| Crystal | Space group | System | Theory | Result |
|---|---|---|---|---|
| monoclinic Al2Cu2Te3S | C2 | - | HSE | V/N 25 Å³/atom |
| tetragonal SnAg2MgS4 | I-4 | - | r²SCAN+D3(BJ) | V/N 23 Å³/atom |
| hexagonal Rh2Cr | P63/mmc | biaxial ε_∥ = +1%, (11-20) plane | r²SCAN | V/N 13 Å³/atom |
| hexagonal Zn3PtSc3Si2 | P-62m | - | PET-MAD-S 1.6 (machine-learned potential) | elastic stiffness coefficient c44 75.12 GPa; Poisson's ratio from the Hill-averaged bulk and shear moduli 0.253; longitudinal sound velocity v_l (polycrystalline) 5.322 km s⁻¹; shear sound speed (polycrystalline) 3.059 km s⁻¹; Debye characteristic temperature from elastic data 394.9 K |
| orthorhombic SnSr2O4 | Cmce | biaxial ε_∥ = -3%, (100) plane | r²SCAN+D3(BJ) | V/N 14 Å³/atom |
| rhombohedral In2Ir3Zr2 | R-3m | - | SevenNet-l3i5 (machine-learned potential) | arithmetic mean of the Voigt and Reuss shear moduli 35.70 GPa; Hill Young's modulus E_H 99.03 GPa; elastic stiffness coefficient c11 210.5 GPa; elastic stiffness coefficient c12 141.6 GPa; elastic stiffness coefficient c13 101.6 GPa; elastic stiffness coefficient c33 209.4 GPa |
| Mg3NBi | Pm-3m | - | PET-MAD-S 1.6 (machine-learned potential) | formation energy -0.6 eV per atom |
| orthorhombic AlTaB | Cmcm | - | r²SCAN+SOC | V/N 12 Å³/atom |
| tetragonal BeMg3P2O | P4/mmm | - | GGA-PBEsol | V/N 17 Å³/atom |
| In3Ga3SbAs5 | Pmm2 | - | GGA-PBEsol | formation energy -0.2 eV per atom |
| orthorhombic NbTi2CN2 | Imm2 | - | r²SCAN | cell length a 3.060 Å; unit-cell parameter b 4.310 Å; unit-cell parameter c 9.224 Å; D_calc 6.243 g/cm³; average nearest-neighbor distance ⟨d_NN⟩ 2.123 Å |
| tetragonal Al2AgZn | P4/mmm | - | GGA-PBEsol | direction-averaged ω_p 9.901 eV; basal-plane Drude plasma energy ħω_p 10.27 eV; intraband plasma frequency ω_p (E ∥ c) 9.110 eV; ⟨ρλ⟩ (orientational average) 6.745 10⁻¹⁶ Ω m²; basal-plane ρλ 6.265 10⁻¹⁶ Ω m²; c-axis resistivity–mean free path product 7.967 10⁻¹⁶ Ω m² |